Simulation summary

| Crystal | Symmetry | Theory | Result |
|---|---|---|---|
| BaSr₂Mg₂In₂ | R3̄m, rhombohedral | r²SCAN | interband ε2 (0.5 eV) 17; interband ε2 (0.75 eV) 19; interband ε2 (1 eV) 23; interband ε2 (1.25 eV) 26; interband ε2 (1.5 eV) 26; interband ε2 (2 eV) 17 |
| SrCaPt₄ | F4̄3m, cubic | r²SCAN | interband ε2 (3 eV) 10; interband ε2 (5 eV) 5.6 |